Calculated properties

CoIrGe4 [P4/mmm, tetragonal], (101) face, 13.3 Å film
functional: HSE06
work function: 4.79 eV

NaO2Cl [C2/c, monoclinic]
functional: HSE06
calculated smallest direct gap: 4.409 eV